First-principles data

We ran r2SCAN meta-GGA on an O atom (bonded to 2 Ga and 2 Zn; 3.63 Å from the defect) at interstitial H (charge -1; as a hydroxyl; nearest metals Zn at 2.4 Å, Zn at 2.5 Å, In at 2.7 Å, In at 2.8 Å and Ga at 3.2 Å) in InGaZnO$_4$ quenched into the amorphous state at 270 K ps⁻¹ (remark: not checked against measurements; a learned potential made the glass; metals trap two of the electrons, and in HSE06 such forms are almost never as stable as charge +1; without the cell's charged background, about 0.2 eV higher per unit of positive charge; with the core hole its sign may differ) and found that its O 1s XPS binding energy shift (initial-state approximation) referenced to the mean of all O sites in the defect-free film is 0.18 eV and its defect-induced initial-state shift in the O 1s binding energy of the same atom is 0.13 eV.